LiIr2Zn (P-3m1) / r²SCAN / volumetric mass density 13.90 g/cc / formation energy ΔE_cp relative to the most competing phases 97 meV atom⁻¹ / cohesive energy 4.51 eV/atom / density of states at the Fermi level 0.66 per eV per atom
tetragonal Nb4AlSn2Si (I4/mcm) / r²SCAN / volumetric mass density 7.73 g/cc / cohesive energy 5.34 eV/atom / density of states at the Fermi level 0.517 per eV per atom
rhombohedral La3InO6 (R-3) / r²SCAN / volumetric mass density 6.17 g/cc / cohesive energy 6.33 eV/atom
tetragonal CuGaCl4 (P-42c) / r²SCAN / volumetric mass density 3.05 g/cc / formation energy ΔE_cp relative to the most competing phases -32 meV atom⁻¹ / cohesive energy 3.10 eV/atom
trigonal Ni31Ge6Si6 (P321) / r²SCAN / volumetric mass density 8.50 g/cc / formation energy ΔE_cp relative to the most competing phases 17 meV atom⁻¹
rhombohedral yttrium oxyfluoride (R-3m) / r2SCAN+rVV10 / volumetric mass density 5.28 g/cc / formation energy ΔE_cp relative to the most competing phases -31 meV atom⁻¹ / cohesive energy 6.96 eV/atom; vs lab value: density = 5.23 g/cm³ (rhombohedral, powder, X-ray density, X-ray diffraction)
orthorhombic RbCu2I3 (Cmcm) / r2SCAN+rVV10 / volumetric mass density 4.97 g/cc / formation energy ΔE_cp relative to the most competing phases 12 meV atom⁻¹ / cohesive energy 2.93 eV/atom
triclinic MgSiO3 (magnesium metasilicate) (P-1) / r²SCAN / volumetric mass density 3.07 g/cc / cohesive energy 6.01 eV/atom; vs lab value: MgSiO3 (high clinoenstatite (triclinic)): density = 3.075 g/cm³ (298 K)
TiP2 (I4/mcm) / r²SCAN / volumetric mass density 4.03 g/cc / formation energy ΔE_cp relative to the most competing phases 37 meV atom⁻¹ / cohesive energy 4.67 eV/atom / density of states at the Fermi level 0.16 per eV per atom; vs lab value: TiP2 (phase not stated): density = 4.272 g/cm³ (X-ray)
tetragonal YTeF (P4/nmm) / r²SCAN / volumetric mass density 5.64 g/cc / formation energy ΔE_cp relative to the most competing phases 98 meV atom⁻¹ / cohesive energy 5.26 eV/atom
hexagonal Mg2Au3PaO6 (P6_3/mcm) / r²SCAN / volumetric mass density 9.52 g/cc / formation energy ΔE_cp relative to the most competing phases 33 meV atom⁻¹ / cohesive energy 5.21 eV/atom
orthorhombic LuNiB4 (Cmmm) / r²SCAN / volumetric mass density 8.34 g/cc / formation energy ΔE_cp relative to the most competing phases 5 meV atom⁻¹ / cohesive energy 6.22 eV/atom / density of states at the Fermi level 0.32 per eV per atom
LiLuO2 (I41/amd) / r²SCAN / volumetric mass density 7.45 g/cc / formation energy ΔE_cp relative to the most competing phases 8 meV atom⁻¹ / cohesive energy 6.03 eV/atom
hexagonal ZrVAs (P-62m) / r²SCAN / volumetric mass density 7.14 g/cc / cohesive energy 5.35 eV/atom / density of states at the Fermi level 0.28 per eV per atom
GdLu2Cd3 (Cmmm) / r²SCAN / volumetric mass density 9.35 g/cc / formation energy ΔE_cp relative to the most competing phases 8 meV atom⁻¹ / cohesive energy 2.98 eV/atom / density of states at the Fermi level 0.64 per eV per atom
tetragonal HeTi4Al4 (I4/mmm) / r²SCAN / volumetric mass density 3.72 g/cc / cohesive energy 3.63 eV/atom / density of states at the Fermi level 0.531 per eV per atom
HgCo2S2 (I4/mmm) / PBE / volumetric mass density 5.60 g/cc / formation energy ΔE_cp relative to the most competing phases 53 meV atom⁻¹ / cohesive energy 3.59 eV/atom / density of states at the Fermi level 0.53 per eV per atom
orthorhombic Y2NiIn (Cmcm) / r²SCAN / volumetric mass density 6.17 g/cc / formation energy ΔE_cp relative to the most competing phases 37 meV atom⁻¹ / cohesive energy 4.32 eV/atom / density of states at the Fermi level 0.52 per eV per atom
tetragonal TlSi2P3 (P-4m2) / r2SCAN+rVV10 / volumetric mass density 4.71 g/cc / formation energy ΔE_cp relative to the most competing phases 120 meV atom⁻¹ / cohesive energy 3.82 eV/atom / density of states at the Fermi level 0.23 per eV per atom
β-molybdenum disilicide (P6_222) / LDA / volumetric mass density 6.47 g/cc / density of states at the Fermi level 0.02 per eV per atom; vs lab value: density = 6.32 g/cm³ (β, CrSi2 type)
LiSrHfPd (P4/nmm) / r²SCAN / volumetric mass density 6.46 g/cc / cohesive energy 3.77 eV/atom / density of states at the Fermi level 0.451 per eV per atom
rhombohedral K2Zn(SO3)2 (R-3m) / r²SCAN / volumetric mass density 3.37 g/cc / cohesive energy 4.08 eV/atom
Pt2CdZn (P4/mmm) / PBE / volumetric mass density 14.72 g/cc / formation energy ΔE_cp relative to the most competing phases -8 meV atom⁻¹ / cohesive energy 3.68 eV/atom / density of states at the Fermi level 0.24 per eV per atom
tetragonal Ho2RuPt (I4/mmm) / r²SCAN / volumetric mass density 13.17 g/cc / density of states at the Fermi level 0.408 per eV per atom